{"compound": "aluminum", "space_group": "Fm-3m, #225", "system": "biaxial tension, ε_xx = ε_yy, σ_zz = 0, z ⊥ (110)", "method": "DFT (r2SCAN)", "strain normal to the plane (at 12% biaxial strain) [%]": -5.9}